Calculations on In4AlP2N3 (Imm2, #44) with MS-PBEl yield an energy of mixing from In4AlP5 and In4AlN5 in the Imm2 structure of 151.1 meV/atom.